First-principles data

| crystal | system | theory | minimum N-Cu distance [Å] | net Bader charge of the N solute atom [e] | GB expansion along the plane normal, referenced to the clean GB [Å] |
|---|---|---|---|---|---|
| nitrogen at the Σ5 [001](210) symmetrical tilt grain boundary in fcc copper | interstitial, 7.0 solute atoms per nm² | r2SCAN | 1.81 | -1.27 | 0.41 |